Calculated properties

1T-SnS2 (under biaxial strain of +1% in the (0001) plane) was studied in r2SCAN+rVV10, where its calculated bandgap energy equals 1.63 eV. Measurements on unstrained SnS2 (P-3m1) find a band gap of 2.2 eV (298 K, direct).

Within GGA-PBEsol, Ni3PdSi4 in Pm is found to have a density of states within about 0.2 eV of the Fermi energy of 0.285 states/eV per atom.